Computed values

Within RPBE ΔSCF on r²SCAN+rVV10 geometries, a surface Mo atom (bonded to H and 10 Mo, and to C of the adsorbate; level with the adsorbate-free surface's top heavy atom) beside intact adsorbed butanal on Mo(110) (clean surface) (coverage 0.89 per nm²) (remark: its lab check passed, but had no case like this) is found to have a binding energy of the Mo 3d5/2 photoemission line (zero at the Fermi level, calibrated using one measured line) of 227.69 eV and a XPS chemical shift of Mo 3d5/2 from the substrate component of -0.21 eV.